Calculations on the ligand transfer F* + SiCl3(CH3) → Cl* + SiFCl2(CH3), which hands Cl to a top Si atom (originally bonded to 3 O and 1 F) on a-SiO₂ with 4.1 F/nm² (periodic surface cell, 1.45 nm² in area) with rev-vdW-DF2//r²SCAN+rVV10 (remark: r2SCAN+rVV10 missed its lab check on barriers; one patch of a glass that a learned potential made; the surface is metastable, as it has a lower form) yield an activation energy Ea, referenced to the adsorbed state of 1.87 eV, a transition-state energy relative to the separated reactants of 1.45 eV, a reverse activation energy from the adsorbed products of 1.44 eV and a largest cumulative energy rise from any state to a later one on the reaction and desorption pathway of 1.87 eV.